formula & case & functional & remark & result \\
\hline
bare Ru(0001) & reaction aniline → C6H6N* + H* (by C-H scission), 1.01 nm² cell & optB88-vdW//r2SCAN+rVV10 & not checked against measurements & adsorbed-product state energy with respect to the isolated reactants -2.32 eV \\
bond scission of adsorbed SiF$_{4}$ that gives SiF$_{3}$* and F* on molybdenum (321) & - & RPBE//rev-vdW-DF2 & not checked against measurements & reaction energy relative to isolated adsorbed species, without coadsorbate interactions -1.39 eV \\